| crystal | symmetry | case | theory | remark | result |
|---|---|---|---|---|---|
| platinum silicide (PtSi) | Pnma | jump of one host Pt atom into a neighboring Pt vacancy, migration path of 2.87 Å, initial-to-final site vector (-0.5, 0, 0.12) in crystal coordinates | PBEsol + a wind-force scattering model | the same calculation in r2SCAN missed its lab check; the crystal distorts easily, so it may depend on the cell; its sign is often wrong in transition metals | electron-wind coefficient K = Z*<sub>wind</sub> ρ for current along the jump (negative for a push along the electron flow) -493 μΩ cm; electron-wind coefficient K = Z*<sub>wind</sub> ρ for current along a (negative for a push along the electron flow) -381 μΩ cm |
| process e⁻ + BCl<sub>2</sub>(O<sub>2</sub>CH) → BCl<sub>2</sub> + O<sub>2</sub>CH⁻ (dissociative attachment, gas phase) | - | - | ωB97M-V//ωB97X-D3(BJ) | not checked against measurements | minimum energy thermochemically required for the reaction at 0 K 2.21 eV |
| gas-phase reaction [ZnH(OEt)]2 → 2 ZnH(OEt) | - | - | a collision-limit estimate on r2SCAN-D4//PBE0-D3(BJ) | not checked against measurements | upper-bound log10 k(p→∞) at 200 °C, with k in s⁻¹ 1.1; upper-bound log10 k(p→∞) at 300 °C, with k in s⁻¹ 4.2; upper-bound log10 k(p→∞) at 400 °C, with k in s⁻¹ 6.4 |
| surface reaction NH<sub>2</sub>NH_ads → NH<sub>2</sub>_ads + NH_ads at the N/Ti-terminated (100) surface of TiN | - | - | optB88-vdW//rev-vdW-DF2 | the same calculation in rev-vdW-DF2 missed its lab check | barrier height from the adsorbed reactant to the transition state 0.81 eV |
| [BF(OH)<sub>2</sub>](aq) | - | trigonal planar, singlet | ωB97M-V/SMD//B3LYP-D4 with no outer waters | - | q<sub>IAO</sub>(B) 1.10 e; IAO partial charge on coordinated F -0.46 e; IAO charge per coordinated OH group (avg.) -0.32 e; intrinsic atomic orbital (IAO) charge of the most positive hydrogen 0.434 e |
| the gas-phase dissociative ionization e⁻ + GaMeI → GaI⁺ + CH3 + 2 e⁻ | - | - | CCSD(T)//ωB97X-D3(BJ) | not checked against measurements | minimum energy thermochemically required for the reaction at 0 K 10.00 eV |
| theta-aluminium oxide | - | N on the O site, charge +2, spin 1/2, on the O site with 3 Al at a mean 1.83 Å, about C1 symmetry, nucleus: O with 3 Al at 1.73 to 1.87 Å, 2.7 Å from the atom with the most spin | DD-PBE0 on HSE06 geometries | - | isotropic hyperfine parameter a for ¹⁷O -7.44 MHz; ¹⁷O anisotropic HFCC A<sub>aniso</sub> (A∥ = A<sub>iso</sub> + 2A_aniso) -4.02 MHz; electric quadrupole interaction constant eQV_zz/h of O-17 3.76 MHz; spin-up minus spin-down electron count in the atom's Voronoi cell 0.021 electrons |
| zinc blende aluminium phosphide | - | In on the Al site, uncharged defects, concentration 1×10^20 cm^-3 | PBEsol (partly with r2SCAN force constants) + T-matrix and Boltzmann transport | the same calculation in r2SCAN missed its lab check | phonon thermal conductivity at 300 K with mean free paths limited to 20 nm by boundary scattering 9.75 W/(m K); phonon thermal conductivity at 300 K with mean free paths limited to 100 nm by boundary scattering 18.6 W/(m K); phonon thermal conductivity at 300 K with mean free paths limited to 1000 nm by boundary scattering 28.3 W/(m K) |
| Ru(tmm)(CO)3 adsorbed on Ru(0001) precovered with 5.0 O per nm² | - | 1.59 nm² cell, tmm: trimethylenemethane | rev-vdW-DF2 | this method missed its lab check on clean surfaces; an adsorbed state may be short-lived | change in adsorption energy relative to the clean surface (positive = weaker binding) 0.82 eV |
| t-phase HfO<sub>2</sub> (P42/nmc) with 3.12% Ni (cation-site basis) and 1.56% compensating O vacancies (O-site basis) | - | zero external stress, random alloy modelled by one Hf<sub>31</sub>NiO<sub>63</sub> SQS | r2SCAN+rVV10 | this method missed its lab check; the tetragonal cell is distorted, and is tetragonal only on average; the cell is held, and may deform if free; functionals disagree widely; the atoms moved further after the cell was relaxed, which leaves some stress | direction-averaged clamped-strain static permittivity 60.9; smallest principal component of the clamped static dielectric tensor 18.9; intermediate principal static κ at fixed strain 40.6; largest eigenvalue of the static dielectric tensor at fixed strain 123.1 |
| β-silicon nitride | - | Mn on the Si site, charge -2, spin 5/2, about Cs symmetry, nucleus: N with 2 Si at 1.64 Å and 1 Mn at 1.99 Å, 1.99 Å from the atom with the most spin | r2SCAN on HSE06 geometries | - | quadrupolar coupling constant C<sub>Q</sub> for nitrogen-14 1.37 MHz; spin-up minus spin-down electron count in the atom's Voronoi cell 0.086 electrons |
| RuF⁺ + O + 2e⁻ channel in electron ionization of gaseous RuOF | - | - | ωB97M-V//ωB97X-D3(BJ) | not checked against measurements; a ground state's spin is unsure | minimum energy thermochemically required for the reaction at 0 K 13.21 eV |
| CoH<sub>2</sub> + F⁺ dissociation channel of the isolated, rearranged CoH<sub>2</sub>F⁺ ion | - | - | ωB97M-V//ωB97X-D3(BJ) | not checked against measurements | dissociation energy at 0 K 13.58 eV |
| the gas-phase reaction Ta(NtBu)H3 → Ta(NtBu)H2 + H | - | - | a collision-limit estimate on PBE0-D3(BJ) | not checked against measurements | upper-bound log10 k(p→∞) at 200 °C, with k in s⁻¹ -18.5; upper-bound log10 k(p→∞) at 300 °C, with k in s⁻¹ -12.3; upper-bound log10 k(p→∞) at 400 °C, with k in s⁻¹ -7.9 |
| the reaction Mo((CH3)3CN)2Cl2(g) + 2/3 NH3(g) → Mo(s) + 2 CH3C(CH2)CH3(g) + H2(g) + 4/3 N2(g) + 2 HCl(g) | - | - | r2SCAN+rVV10//rev-vdW-DF2 | this method missed its lab check, putting depositions too far uphill | reaction energy (electronic) 3.84 eV; Gibbs free energy change at 200 °C for gaseous reactants and products each at 1 bar 0.00 eV; Gibbs free energy change at 300 °C for gaseous reactants and products each at 1 bar -0.67 eV; Gibbs free energy change at 400 °C for gaseous reactants and products each at 1 bar -1.34 eV |
| the gas-phase dissociation NC4H8⁺ (rearranged) → C4H7N (SMILES C1=NCCC1) + H⁺ | - | parent molecule: the neutral radical of the pyrrolidino ligand | ωB97M-V//ωB97X-D3(BJ) | not checked against measurements | dissociation energy at 0 K 9.53 eV |
| O-vacancy defect in a-In-Ga-Zn-O of metal composition In:Ga:Zn = 1:3:2 (atomic) | - | mean of the values at the individual sites | HSE06 | a learned potential made the glass; not checked against measurements | E<sub>a</sub>,min (single vacancy hop, q = +2) 0.64 eV |
| bare monoclinic ZrO2(-111) | - | Cl atom (bonded to Hf) of intact adsorbed HfCl4, coverage 0.75 per nm² | r2SCAN on r2SCAN+rVV10 geometries | partly dissociated, with a bond stretched by over 18% | Bader atomic charge q(Cl) in the electronic ground state -0.61 e; Bader atomic charge q(Cl) in the core-hole final state, hole charge counted 0.10 e; Bader electron gain ΔN of the adsorbate in response to core ionization (overestimates the transferred charge) 0.25 |
| c-silicon | - | substitutional Fe, charge +1, spin 3/2, about Cs symmetry, nucleus: Si with 3 Si at 2.32 to 2.37 Å and 1 Fe at 2.39 Å, 2.39 Å from the atom with the most spin, mean of 2 alike | r2SCAN on HSE06 geometries | not fully relaxed; another electronic state than HSE06's; may be spin-contaminated; sensitive to the k-mesh; rough, as it's sensitive to the k-mesh; the isotropic part lacks core polarization | ²⁹Si isotropic hf coupling (A<sub>xx</sub> + A<sub>yy</sub> + A<sub>zz</sub>)/3 6.74 MHz; anisotropic HF interaction constant b for ²⁹Si (defined by A∥ = a + 2b) 1.07 MHz |
| BMe3 adsorbed on bare RuAl(110) | - | non-dissociative adsorption, θ = 1.00 nm⁻² | r2SCAN+rVV10 | this method missed its lab check | E<sub>ads</sub> (negative for stable adsorption) -1.23 eV |
| alpha-quartz silicon dioxide | - | interstitial Fe diffusion, path: the lowest for long-range travel along one line, charge +2 | DD-r2SCAN | the supercell may bias an open shell's anisotropy; not checked against measurements | strain derivative of the migration barrier for biaxial strain in the (001) plane (tensile positive) 8 meV/%; lower limit over orientations of the slope of hopping barrier versus tensile strain, uniaxial loading along [100] -19 meV/%; upper limit over orientations of the slope of hopping barrier versus tensile strain, uniaxial loading along [100] 18 meV/% |
| interstitial H near the interface of Si4O5N2 on Si(001) | - | 0.5 Å into the Si from interface 2, bonded to 1 N at charge +1, bonded to 1 Si at charge -1 | TASK | one site in one model; a metastable level in HSE06; its depth differs with its charge; the same calculation in HSE06 missed its lab check | (+1/0) charge transition level above the Si VBM 0.90 eV |
| wurtzite gallium(III) nitride | P6<sub>3</sub>mc | H interstitial defect neighboring Fe on the Ga site, charge 0, spin 2, about Cs symmetry, nucleus: Ga with 4 N at 1.92 to 1.96 Å, 3.25 Å from the atom with the most spin, mean of 2 alike | DD-PBE0 on HSE06 geometries | the isotropic part lacks core polarization | ⁶⁹Ga isotropic hyperfine coupling 17.0 MHz; dipolar hyperfine coupling T(⁶⁹Ga) (A∥ = A<sub>iso</sub> + 2T) 1.25 MHz |
| diamond (carbon) | - | B interstitial defect, q = +1, without phonon-carrier scattering | HSE06 (partly with r2SCAN force constants) + T-matrix and Boltzmann transport | the same calculation in r2SCAN missed its lab check on dopants that give free carriers; from a small supercell, whose images affect the defect strongly | lattice thermal conductivity at 300 K for a defect concentration of 1 × 10¹⁷ cm⁻³ 2590 W/(m K); 300 K lattice thermal conductivity at a defect density of 1E18 cm-3 2390 W/(m K); κ<sub>ph</sub> (T = 300 K, n<sub>def</sub> = 1 × 10¹⁹ cm⁻³) 1530 W/(m K); k<sub>ph</sub> (300 K, defect conc. 1e20 cm⁻³) 594 W/(m K) |